DFT results

formula & case & theory & remark & FWHM at 0 K of the luminescence from electron capture by a centre of charge -1 [eV] & emission FWHM at 0 K for hole capture in charge state -2 [eV] \\
\hline
zinc blende Si$_{0.5}$Ge$_{0.5}$ & V$_\text{Ge}$–V$_\text{Ge}$ center, ordered-alloy cell, N↑ − N↓ equivalent to 1 μB with defect charge -1 and 0 μB with defect charge -2 & DD-r2SCAN & the same atoms are lower as another defect; such values missed their lab check & 0.15 & 0.06 \\